Compound; Space group; System; Theory; Remark; Result; experimental value
Zr3SeS; Cmcm, orthorhombic; -; r²SCAN; -; average volume per atom 21.0 Å3/atom; -
CrKTe2; R-3m, rhombohedral; -; WC; -; highest spin magnetic moment among all atomic sites 2.929 μ_B; -
Nb3Te5Se; Cm, monoclinic; -; DFT-LDA; -; "density of states within about 0.4 eV of the Fermi energy 0.773 states/eV per atom; ΔE_mix vs. R3m NbSe2 and R3m NbTe2 6.801 meV per atom"; -
Bi2Te2S; C2/m, monoclinic; -; SevenNet-l3i5+D3(BJ) (machine-learned potential); -; "elastic tensor component C44 24.39 GPa; Poisson's ratio (Voigt–Reuss–Hill average) 0.285"; -
B4P2AsSb (010) surface; Cm, monoclinic; d_slab = 8.4 Å; r²SCAN; -; E_vac − E_VBM 5.43 eV; -
In4P3As; Pm, monoclinic; neutral In vacancy defect (Vac_In) (site 8 of 8), simulation box of 32 atoms; r²SCAN; -; "average displacement of first-nearest-neighbor atoms away from the defect site -0.188 angstrom; largest displacement of a host atom 0.273 angstrom"; -
Sn8Cu7Au; P-3m1, trigonal; neutral Cu vacancy defect (Vac_Cu) (site 4 of 4), 48-site supercell, all Δμ = 0 relative to the elemental phases; GGA-PBEsol; -; formation energy E_f 0.54 eV; -
orthorhombic CoLa2O4; Cmce, orthorhombic; N-on-O substitution (N_O) (6-fold site), site fraction 1/16; HSE; doubtful; net magnetic moment of the simulation cell (spin only) 9 μ_B; -
TbScGe; -; (001) film, about 8 Å thick, with Lu for the outermost Tb; HSE12; -; workfunction 2.47 eV; -
In3AlPAs3; Pmm2; -; DFT-LDA; doubtful: the gap is so narrow that the bands may be crossed or inverted; computed energy gap 0.09 eV; -
W3TaS4Se4; Cm, monoclinic; Sb-on-Se substitution (Sb_Se) (site 1 of 4), doped with 12.5% antimony; r²SCAN+D3(BJ); -; "lattice parameter a 25.87 angstrom; cell length b 3.262 angstrom; cell length c 5.655 angstrom; mean dopant–neighbour distance over the 3 closest atoms 2.800 angstrom; volumetric strain based on volume per atom 1.532 %"; -
CaAl2O4 (calcium monoaluminate); P2_1/m, monoclinic; Mo-on-Ca substitution (Mo_Ca), site fraction 1/4; HSE; doubtful: the result may have an error that comes from the set-up or the analysis; mean dopant–neighbour distance over the 7 closest atoms 2.468 angstrom; -
Ga2AsSb; Pmn21; (100) surface, 10.4 Å film; HSE; -; electron affinity 3.88 eV; -
CrW3V4; P4/mmm, tetragonal; neutral Cr on the vanadium site (Cr_V) (8-fold site), 32-site supercell, all Δμ = 0 relative to the elemental phases; HSE; doubtful: it includes the strain energy of another functional's geometry; formation energy E_f 1.00 eV; -
AlCrZrC (11-20) surface; P-6m2, hexagonal; d_slab = 6.1 Å; BLYP; -; workfunction 2.47 eV; -
VWTa2S8; P-6m2, hexagonal; Br-on-S substitution (Br_S) (site 4 of 4), site fraction 1/24; r²SCAN+D3(BJ); doubtful; net magnetic moment of the simulation cell (spin only) 4.808 μ_B; -
AlCo3Nb2 (10-10) surface; P6_3/mmc, hexagonal; d_slab = 12.6 Å; HSEsol; doubtful: it includes the strain energy of another functional's geometry; surface formation energy 2.99 J/m2; -
AlBaP2O8; P-3m1, trigonal; Te-on-P substitution (Te_P), doped with 25% tellurium; r²SCAN; -; density of states within about 0.4 eV of the Fermi energy 0.379 states/eV per atom; -
CoIr2Mn (100) surface; I-4m2, tetragonal; d_slab = 7.3 Å; GGA-PBEsol; doubtful; "density of states within about 0.2 eV of the Fermi energy 1.252 states/eV per atom; spin polarisation in the vicinity of the Fermi level 2.40 %; highest spin magnetic moment among all atomic sites 3.384 μ_B"; -
Al2GaAs2Sb (010) surface; Imm2, orthorhombic; d_slab = 18.5 Å; HSE; -; "⟨d_NN⟩ 2.488 angstrom; film thickness (nucleus to nucleus) 17.00 angstrom; shortest nearest-neighbor distance 2.445 angstrom"; -
LuHCl; R-3m, rhombohedral; -; r²SCAN+D3(BJ); -; ΔE_f -1.62 eV atom⁻¹; -
Bi2AgO3F; P2_1/m, monoclinic; Ca-on-Ag substitution (Ca_Ag), site fraction 1/4; SCAN+rVV10; doubtful: it includes the strain energy of another functional's geometry; substitutional energy -4.01 eV; -
BiSnSe; P3m1, trigonal; -; rVV10; -; frequency of the lowest Γ-point optical mode (negative values denote imaginary frequencies) 37.55 cm⁻¹; -
La2Pd3ZnGe4; C222; In substituting for Ge (site 2 of 3), 1 in 12; GGA-PBEsol; -; substitutional energy 0.54 eV; -
SnInAu2; Pmmn, orthorhombic; -; PET-OMAD-S (machine-learned potential); -; average volume per atom 22.1 Å3/atom; -
AlCrIn2O6; R3, rhombohedral; -; r²SCAN+SOC; -; "highest spin magnetic moment among all atomic sites 2.841 μ_B; largest absolute orbital contribution to an atom's magnetic moment 0.025 μ_B"; -
Al2GaIn2As5 (100) surface; C2, monoclinic; d_slab = 13.9 Å; r²SCAN; -; surface formation energy 1.02 J/m2; -
alpha-cristobalite beryllium difluoride (001) surface; -; d_slab = 6.6 Å; r²SCAN; -; surface formation energy 0.84 J/m2; -
Zn3CdS3Se; P3m1, trigonal; -; DD-r²SCANH; -; "computed widest band gap in the vicinity of the Fermi level 2.309 eV; computed HOMO-LUMO gap 2.309 eV"; -
Pt4Ti (100) surface; Imma, orthorhombic; d_slab = 7.9 Å; vdW-DF-cx; -; workfunction 4.78 eV; -
L12 Pt3Cr; Pm-3m, cubic; -; r²SCAN; -; "density of states within about 0.4 eV of the Fermi energy 1.089 states/eV per atom; spin polarisation in the vicinity of the Fermi level 49.83 %; highest spin magnetic moment among all atomic sites 3.178 μ_B"; ordered moment 2.22 μB (for Cr, 300 K, ordered alloy)
IrFeYSi2; I-4m2, tetragonal; -; r²SCAN+SOC; -; density of states within about 0.2 eV of the Fermi energy 0.414 states/eV per atom; -